Computed values

At the DFT (PBEsol) level, VGeSi (space group F222, No. 22) shows a ΔH_f of -0.4 eV per atom.